[r2SCAN+rVV10] a free-standing (101) film of 6 cation layers cut from anatase (I41/amd) TiO2, 2×1 cell, bare (remark: not checked against measurements; these methods wrongly put other TiO2 phases below rutile): relative energy with respect to the bulk rutile phase (P42/mnm) = 168.4 meV per cation, energy of the parent bulk crystal relative to bulk rutile (P42/mnm) = -4.3 meV per cation
[r2SCAN+rVV10] clean W(110) surface, reaction Hf(NMe2)4 → C8H23HfN4* + H* (by C-H scission; Hf(NMe2)4 = tetrakis(dimethylamido)hafnium) at a full inhibitor layer of trimethylamine (bound by NMe3 → C3H8N* + ½ H2; 3.4 per nm²), supercell area of 1.48 nm² (remark: an unconfirmed saddle; the inhibitors move aside, over an unknown barrier): Bader charge on the reacting C atom in the transition state = 0.28 e, Bader charge on the reacting H atom in the transition state = -0.25 e
[one-shot HSE06 on r2SCAN+rVV10 orbitals and geometries] a free-standing (100) film of 6 cation layers cut from non-polar orthorhombic (Pbcn) ZrO2, indexed on a 5.0 × 5.6 × 5.2 Å cell, at +1.5% biaxial strain, bare (remark: not checked against measurements; the Pbcn crystal isn't quite a minimum): surface formation energy (mean of both faces, relative to the equally strained crystal) = 1.8 J m⁻², energy relative to the unstrained bulk monoclinic (P21/c) phase = 654.7 meV per cation
[r2SCAN+rVV10] ZnEt2 adsorbed on TiN(111), with a full layer of O in the places of the next N, coverage 0.68 × 10¹⁴ cm⁻², molecular state (remark: an idealized termination): Bader charge on the adsorbate (net, positive for electron loss) = 0.10 e, ΔWF on adsorption = -0.18 eV
[optB88-vdW//rev-vdW-DF2] decomposition of surface-bound CH₃CNHCH₂ to surface-bound CH₃CNHCH and hydrogen adatom on Ru(0001) (remark: the same calculation in rev-vdW-DF2 missed its lab check): ETS − EIS, with the adsorbed reactant as initial state = 0.38 eV
[harmonic transition-state theory on r2SCAN+rVV10//rev-vdW-DF2] dissociation of adsorbed CH₂NH₂ into adsorbed CH₂NH and H on Mo/N-terminated β-Mo₂N(001) (remark: the same calculation in rev-vdW-DF2 missed its lab check on barriers; the program warned about an electronic state): 200 °C forward rate constant, log10(k/s⁻¹) = 3.0, 300 °C forward rate constant, log10(k/s⁻¹) = 4.7, 400 °C forward rate constant, log10(k/s⁻¹) = 5.9
[binary-encounter-Bethe (BEB) theory on Hartree-Fock orbitals with an ωB97M-V threshold] gaseous WCl5(NH2), name: amidopentachlorotungsten (remark: not checked against measurements; Hartree-Fock's electronic state may differ from DFT's): peak total electron-impact ionisation cross-section = 21.1 Å², incident electron energy at maximum ionization cross section = 74 eV
[r2SCAN + T-matrix and Boltzmann transport] GaP, carbon replacing gallium (C(Ga)), defect charge -1, C in a relaxed off-site position, scattering by free carriers excluded (remark: this method missed its lab check on dopants that give free carriers; the defect's scattering is probably a little low): n_defect for a 10% reduction in κL at 300 K = 3.9e+18 cm^-3, n_defect for a 50% reduction in κL at 300 K = 5.4e+19 cm^-3
[transition-state theory on optB88-vdW//r2SCAN+rVV10] amorphous WO3 with 4.1 OH per nm² (a model of tungsten's native oxide), reaction O-[C5H13O2Si]* + Ru(EtCp)2 → O-Ru(EtCp)* + [C5H13O2Si]EtCp (Ru(EtCp)2 = bis(ethylcyclopentadienyl)ruthenium) at a full inhibitor layer of trimethoxy(propyl)silane (bound by Si(nPr)(OMe)3 + H* → SiC5H13O2* + CH4O; 2.0 per nm²), less one molecule per cell,, 1.46 nm² cell, gas at 10 Pa (remark: not checked against measurements; from a constrained structure, not a true saddle; one patch of a glass that a learned potential made; the final products' energy is unknown; with estimated vibrations): log10 of the net turnover frequency in s⁻¹ at 150 °C, neglecting competing reactions = -50.3, log10 of the net turnover frequency in s⁻¹ at 250 °C, neglecting competing reactions = -39.9, log10 of the net turnover frequency in s⁻¹ at 350 °C, neglecting competing reactions = -33.7
[PBEsol on r2SCAN geometries] silver interstitial in amorphous Ru₃₇Ta₃₇N₂₆, largest interstitial voids as initial sites, relaxed, arithmetic mean over sites (remark: not checked against measurements; a learned potential made the glass): solution energy with bulk silver as the reference state = 2.04 eV
[HISS] interstitial oxygen near the interface between amorphous Al₂O₃ and the underlying amorphous InGa₃Zn₂O₈, 0.9 Å into the amorphous InGa3Zn2O8 from interface 2, bonded to 1 Al + 1 Ga + 1 O at charge +2, bonded to 1 Ga + 1 In + 1 Zn at charge -2 (remark: one site in one model; a metastable level in HSE06; the same calculation in HSE06 missed its lab check): (+2/+1) charge transition level above the a-InGa₃Zn₂O₈ VBM = 1.49 eV, (+1/0) charge transition level above the a-InGa₃Zn₂O₈ VBM = 1.06 eV
[r2SCAN on r2SCAN+rVV10 geometries] clean m-HfO₂(001), surface O atom (bonded to 2 Hf; level with the adsorbate-free surface's top heavy atom) beside intact adsorbed pyridine, adsorption density 0.95 nm⁻² (remark: the surface is metastable, as it has a lower form; a bond of the surface opens): Bader atomic charge q(O) in the electronic ground state = -1.24 e, O Bader charge (core-hole state, incl. hole charge) = -0.74 e